First-principles data

| Compound | System | Functional | Remark | Result |
|---|---|---|---|---|
| gaseous SiPhF2 | name: difluoro(phenyl)silicon | G0W0@ωB97X-D3(BJ)//ωB97X-D3(BJ) | not checked against measurements | E_B of occupied level 19 (numbered from the HOMO, degenerate levels grouped) 17.8 eV; E_B of occupied level 20 (numbered from the HOMO, degenerate levels grouped) 18.9 eV; E_B of occupied level 21 (numbered from the HOMO, degenerate levels grouped) 20.1 eV; E_B of occupied level 22 (numbered from the HOMO, degenerate levels grouped) 23.9 eV; E_B of occupied level 23 (numbered from the HOMO, degenerate levels grouped) 26.7 eV; E_B of occupied level 24 (numbered from the HOMO, degenerate levels grouped) 37.2 eV |
| gaseous TaEtCl4 | name: tetrachloro(ethyl)tantalum | G0W0@ωB97X-D3(BJ)//ωB97X-D3(BJ) | not checked against measurements | E_B of occupied level 19 (numbered from the HOMO, degenerate levels grouped) 25.0 eV; E_B of occupied level 20 (numbered from the HOMO, degenerate levels grouped) 25.5 eV |